Compound, Functional, Principal EFG component Vzz at the Mo site [×10²¹ V/m²], ηQ(Mo), Magnitude of CQ(Mo) [MHz], Highest NQR transition frequency for Mo [MHz]
Chevrel phase HoMo6S8, r²SCAN, 3.73, 0.74, 1.99, 0.548